At the RPBE on rescaled r2SCAN geometries level, a free-standing 0.61 nm thick (100) film of Al3Sc [Pm-3m] (3 atomic layers, both faces Al-terminated, with 6 N atoms/nm² adsorbed in an ordered layer on the top face, 300 K, current along [011]) (remark: not checked against measurements) shows a ballistic conductance per width (Fermi level shifted by -0.2 eV) of 4.46 G₀/nm, a ballistic conductance per width (Fermi level shifted by -0.1 eV) of 3.42 G₀/nm, a ballistic conductance per width (Fermi level shifted by +0.1 eV) of 2.65 G₀/nm and a ballistic conductance per width (Fermi level shifted by +0.2 eV) of 2.90 G₀/nm.
At the harmonic transition-state theory on r2SCAN+rVV10//rev-vdW-DF2 level, the transfer of SiI2 from adsorbed cyclo[CH(SiI2)CHCHCHCH] to the Si-terminated (112) face of tetragonal MoSi2 to leave adsorbed Cp (remark: the same calculation in rev-vdW-DF2 missed its lab check on barriers; the surface itself rearranges) shows a log10 of the forward rate constant in s⁻¹ (200 °C) of 0.6, a log10 of the forward rate constant in s⁻¹ (300 °C) of 2.9 and a log10 of the forward rate constant in s⁻¹ (400 °C) of 4.6.